First-principles data

Compound	Space group	System	Theory	Remark	Formation energy [eV]
Ba2ZrSnO6	Fm-3m	neutral Li interstitial, 40-atom cell, from the pure elements	LDA	doubtful: it includes the strain energy of another functional's geometry	2.10